DFT results

Compound & Symmetry & Case & Method & Remark & Surface formation energy [J/m^2] \\
\hline
MgNiO$_3$(100) surface & Pnma, no. 62 & 10.2 Å film & AM05 & doubtful: it includes the strain energy of another functional's geometry & 1.53 \\